DFT results

* Ca2O6SrW (R3): r2SCAN meta-GGA ρ 5.48 g/cm3, energy relative to competing phases 31 meV/atom, cohesive energy (E_coh) 6.13 eV/atom
* Cd2Cs3Tl10 (I4mm): r2SCAN meta-GGA average volume per atom 36.0 Å^3/atom
* CrPTi (Pnma): r2SCAN meta-GGA shear modulus G 116 GPa, modulus of elasticity in tension 278 GPa
* CuFe2LiS3Te (P222_1): r2SCAN meta-GGA max. atomic moment 3.44 Bohr magnetons, net magnetization 0.00 T, energy of the lowest non-ferromagnetic order relative to the ferromagnetic state -368.3 meV per magnetic atom
* Ba3VO3(BO3) (P-3): r2SCAN+U ρ 4.82 g/cm3, energy relative to competing phases 44 meV/atom
* NaAl(CO3)(OH)2 (Imma): r2SCAN+rVV10 total magnetic moment per atom 0.00 Bohr magnetons per atom
* HgCdSe2 (C2/c): r2SCAN+rVV10 calculated energy band gap 1.29 eV
* K2PbS3 (Cc), non-spin-polarized: r2SCAN+rVV10 formation energy from the elements -0.86 eV/atom
* O2Se (Ama2): r2SCAN+rVV10 ρ 4.41 g/cm3, cohesive energy (E_coh) 3.55 eV/atom [expt.: O2Se (selenolite, P42/mbc): density 4.162 g/cm³]
* AgPbTe2 (R-3m): DFT (PBE) calculated energy band gap 0.00 eV
* As2PbSi (I-42d): r2SCAN+rVV10 total magnetic moment per atom 0.00 Bohr magnetons per atom
* CsReON2 (Pbcm): r2SCAN meta-GGA formation energy from the elements -0.85 eV/atom